tetragonal BaCdTe₂ [I-4m2]
functional: SevenNet-l3i5 (machine-learned potential)
elastic constant C44: 7.22 GPa
Poisson's ratio (Hill): 0.349
polycrystalline longitudinal sound velocity: 2.796 km s⁻¹
aggregate shear-wave velocity VS: 1.346 km s⁻¹
ΘD (elastic): 135.1 K